We ran PET-OMAD-S (machine-learned potential) on a neutral missing C atom (v_C) (site 1 of 3) in ordered Ta0.2Nb0.8C (space group R-3m) (40-atom supercell, referenced to the pure elements) and found that its formation energy is -0.08 eV.

When a neutral Se vacancy (next to 4 Cu) in Cu4TeSe5 (space group Pmmn) (40-atom cell, from the pure elements) is calculated with PBEsol, the formation energy is 0.98 eV.

When neutral antisite Cu on the Al sublattice (Cu_Al) (next to 6 Al, 3 Cu and 3 Ni) in Al3 Cu1 Ni1 (space group P3m1) (30-atom supercell) is calculated with SCAN+rVV10, the density of states within about 0.4 eV of the Fermi level is 0.213 states/eV per atom.

When Mg2 Ni1 O4 Zn1 (space group Cmmm) is calculated with LDA (remark: not the ground state), the magnetic moment is 0.25 μB per atom.

When Nb1 Ti2 Zn1(100) (space group I4/mmm) (5.9-Å-thick slab) is calculated with LDA (VWN) (remark: doubtful: it includes the strain energy of another functional's geometry), the surface energy is 2.19 J/m².

When a neutral Sr vacancy in SrAu4Sb (space group F-43m) (24-atom cell, from the pure elements) is calculated with PBEsol, the formation energy is 3.38 eV.

We ran MS0 on Zr-site Hf (Hf_Zr) in Ba2 O6 Sc1 Zr1 (space group Fm-3m) (on 1 of 4 sublattice sites) and found that its density of states within about 0.4 eV of the Fermi level is 0.683 states/eV per atom.

We ran HISS on YAlCO (space group P63mc) and found that its theoretical widest gap near the Fermi level is 2.598 eV and its theoretical gap between filled and empty levels is 2.598 eV.

We ran PBEsol on Au1 P1 Sr1(11-20) (space group P63/mmc) (4.3-Å-thick slab) and found that its electron affinity is 2.81 eV.

When As2 In3 P1 (space group Imm2) is calculated with PET-MAD-S 1.6 (machine-learned potential), the bulk modulus is 58 GPa.

When Al-site Hg (Hg_Al) in Al3 Au7 (space group P63mc) (on 1 of 12 sublattice sites) is calculated with PBEsol, the density of states within about 0.4 eV of the Fermi level is 0.281 states/eV per atom.

We ran PET-MAD-S 1.6 (machine-learned potential) on In2 Sn2 Sr3 (space group Immm) and found that its volume is 34.0 Å³ per atom.

When a (100) film of Pd4Au5 (about 8 Å thick ({110} on the underlying cubic axes)) is calculated with HSE12s+SOC, the theoretical band gap is 0.00 eV.

When P-site Se (Se_P) in Ca5 P2 Sb1 (space group Fmmm) (on 1 of 8 sublattice sites) is calculated with r2SCAN, the density of states within about 0.4 eV of the Fermi level is 0.272 states/eV per atom.

We ran PET-MAD-S 1.6 (machine-learned potential) on a neutral missing Hf atom (v_Hf) in Ge3 Hf3 Ta2 (space group P63/mcm) (32-atom supercell, referenced to the pure elements) and found that its formation energy is 2.93 eV.

When Cr2 Ga1 N1 (space group R3m) is calculated with r2SCAN, the magnetic moment is 1.06 μB per atom.